## MgTiPt6 (P4/mmm), neutral Mg vacancy, 32-atom cell, from the pure elements
OFR2 results
remark: doubtful: it includes the strain energy of another functional's geometry
formation enthalpy: 3.40 eV

## Nb3Au2 (No. 139), silver substituting for gold (Ag_Au), substituted fraction x = 1/10
GGA-PBEsol results
ΔE_sub: 0.63 eV

## La10In3Sb3 (P-62m), neutral Sb interstitial, 32-atom cell
r²SCAN results
DOS within ~0.4 eV of EF: 1.014 states/eV per atom

## Y4NbN5 (No. 79)
GGA-PBEsol results
frequency of the lowest Γ-point optical mode (negative values denote imaginary frequencies): 135.5 cm-1

## Ba4Sr3CaBi4 (No. 121)
GGA-PBEsol results
volume: 40.1 Å³/atom

## GdBiO4 (No. 14), (001) surface, 7.7 Å thick
HSE results
computed band gap Eg: 1.80 eV

## ordered In0.5Ga0.5P (No. 8), (010) surface, 4.0 Å thick
PBEsol+D3(BJ) results
IP: 5.45 eV

## Ag2CuAsS4 (No. 82), lead substituting for silver (Pb_Ag) (site 1 of 2), substituted fraction x = 1/8
optB88-vdW results
remark: doubtful: it includes the strain energy of another functional's geometry
ΔE_sub: 0.07 eV

## Y2Cu4GaAl3 (No. 21), silicon substituting for aluminum (Si_Al) (4-fold site), substituted fraction x = 1/9
r²SCAN results
ΔE_sub: -0.03 eV

## YB (No. 63), (100) surface, 5.3 Å thick
LDA results
remark: doubtful: it includes the strain energy of another functional's geometry
surface formation energy: 1.87 J/m2

## ordered Rb0.5Li0.5Br (No. 71), (001) surface, 7.7 Å thick
optB88-vdW results
remark: doubtful: it includes the strain energy of another functional's geometry
surface formation energy: 0.33 J/m2

## Cs2K2HgSb2 (R-3m), (11-20) surface, 9.1 Å film
HSE results
computed band gap Eg: 0.93 eV

## Al3PSb2 (P3m1), neutral Al vacancy (site 3 of 6), 36-atom cell
TASK results
remark: doubtful: the moment doesn't fit the electron count, so bands are partly filled on this k-mesh
net magnetic moment of the simulation cell (spin only): 0.797 μB
maximum local spin moment: 0.248 μB

## Nb3MoRu (Cmcm), (110) surface, 8.7 Å film
r²SCAN results
DOS within ~0.2 eV of EF: 0.735 states/eV per atom

## BaYF5 (No. 123)
r²SCAN results
a-axis lattice constant: 3.858 Å
c-axis lattice parameter: 6.614 Å

## Zn4P6N12O (I-43m), Sb substituting for P, 1 in 12
r²SCAN results
a-axis lattice constant: 8.099 Å
average distance from the impurity site to the 4 nearest atoms: 1.924 Å
relative variation of the volume per atom: 2.833 %